Task: estimate the r2SCAN, from the optical spectrum result for Sc4BS3 [Cmmm].
Answer: conduction-electron plasma energy 3.71 eV

Task: estimate the r2SCAN, from the optical spectrum result for Y5Sb3 [P6_3/mcm].
Answer: conduction-electron plasma energy 2.52 eV

Task: estimate the r2SCAN, from the optical spectrum result for BaPt2SnBi [P2_1/m].
Answer: conduction-electron plasma energy 3.68 eV

Task: estimate the r2SCAN, from the optical spectrum result for MoFeSi [Pnma].
Answer: conduction-electron plasma energy 2.03 eV

Task: estimate the r2SCAN, from the optical spectrum result for Lu11Ge10 [I4/mmm].
Answer: conduction-electron plasma energy 1.55 eV

Task: estimate the r2SCAN, from the optical spectrum result for CuCr2Te4 [Fd-3m].
Answer: conduction-electron plasma energy 2.57 eV

Task: estimate the r2SCAN+rVV10, from the optical spectrum result for La4IrSe3 [R-3m].
Answer: conduction-electron plasma energy 3.41 eV

Task: estimate the r2SCAN, from the optical spectrum result for Na2ZnIn3 [R-3m].
Answer: conduction-electron plasma energy 5.77 eV

Q: What does r2SCAN, from the optical spectrum give for SrLaBi [I4/mmm]?
A: The conduction-electron plasma energy is 2.96 eV.

Task: estimate the r2SCAN, from the optical spectrum result for Hf6O [R-3].
Answer: conduction-electron plasma energy 2.19 eV

Task: estimate the r2SCAN+rVV10, from the optical spectrum result for Pr2Tb3Ga4 [Pnma] (wavelength: 633, thickness: 10).
Answer: conduction-electron plasma energy 1.25 eV

Task: estimate the r2SCAN, from the optical spectrum result for Zr6FeTe2 [P-62m].
Answer: conduction-electron plasma energy 2.68 eV

Q: What does r2SCAN, from the optical spectrum give for Sc3NCl3 [R-3]?
A: The conduction-electron plasma energy is 1.89 eV.

Q: What does r2SCAN, from the optical spectrum give for NiPt2 [Pnma]?
A: The conduction-electron plasma energy is 4.49 eV.

Task: estimate the r2SCAN+rVV10, from the optical spectrum result for UHf4N6 [Cmcm].
Answer: conduction-electron plasma energy 2.20 eV

Task: estimate the r2SCAN, from the optical spectrum result for Sr3Pd2Au3 [P-62m].
Answer: conduction-electron plasma energy 4.44 eV

Task: estimate the r2SCAN, from the optical spectrum result for SrPtIn [Pnma] (wavelength: 827, thickness: 10).
Answer: conduction-electron plasma energy 3.93 eV

Task: estimate the r2SCAN, from the optical spectrum result for ZrFe3Si2 [Pmmn] (wavelength: 633, thickness: 10).
Answer: conduction-electron plasma energy 2.10 eV

Q: What does r2SCAN, from the optical spectrum give for LaInO [P4/nmm]?
A: The conduction-electron plasma energy is 4.39 eV.

Task: estimate the r2SCAN, from the optical spectrum result for Fe6CoAl [P4/mmm].
Answer: conduction-electron plasma energy 5.51 eV

Task: estimate the r2SCAN, from the optical spectrum result for Ta3SiN4 [Pm-3m].
Answer: conduction-electron plasma energy 8.97 eV

Q: What does r2SCAN, from the optical spectrum give for Pm2SCl2 [R-3m]?
A: The conduction-electron plasma energy is 3.36 eV.

Q: What does r2SCAN, from the optical spectrum give for 3C-SrIrO3?
A: The conduction-electron plasma energy is 2.18 eV.

Q: What does r2SCAN, from the optical spectrum give for La2CCl [R-3m]?
A: The conduction-electron plasma energy is 3.50 eV.